MgMnAu2 in Fm-3m was studied in r²SCAN, where its volume equals 16.9 Å3/atom.

ZnRh2B in Cmcm, no. 63 was studied in r²SCAN, where its C44 equals 106 GPa, its C55 equals 78.3 GPa and its C66 equals 100 GPa.

Within r²SCAN, Al9Ni2Y3 in Immm, no. 71 is found to have an imaginary part of the interband dielectric function at 0.5 eV of 34, an imaginary part of the interband dielectric function at 0.75 eV of 30, an imaginary part of the interband dielectric function at 1 eV of 29, an imaginary part of the interband dielectric function at 1.25 eV of 27, an imaginary part of the interband dielectric function at 1.5 eV of 30 and an imaginary part of the interband dielectric function at 2 eV of 23.

Cd3CaCl8 in R-3m, no. 166 was studied in r²SCAN, where its electronic band gap at the r2SCAN level without SOC equals 4.24 eV.

Within r²SCAN, InCu2Ba in R-3m, no. 166 is found to have a width of the hyperbolic region of 0.00 eV and an average interband ε₂ between 800 and 2500 nm of 19.

Ag2GeSe2S in Cmc21, no. 36 was studied in r²SCAN+rVV10, where its bulk modulus B equals 52 GPa.

Within r²SCAN+rVV10, Tl3NpSn2S6 in C2/m is found to have a partial DOS of Tl 6s states at EF per eV and Tl atom of 0.045, a partial DOS of Tl 6p states at EF per eV and Tl atom of 0.10, a partial DOS of Np 6d states at EF per eV and Np atom of 0.30, a partial DOS of Np 5f states at EF per eV and Np atom of 0.49, a partial DOS of Sn 5s states at EF per eV and Sn atom of 0.65 and a partial DOS of Sn 5p states at EF per eV and Sn atom of 0.020.

Within r²SCAN, Ba3InGa4 in C2/m is found to have a R at λ = 450 nm of 43 %, a R at λ = 550 nm of 47 %, a R at λ = 633 nm of 51 % and a R at λ = 650 nm of 52 %.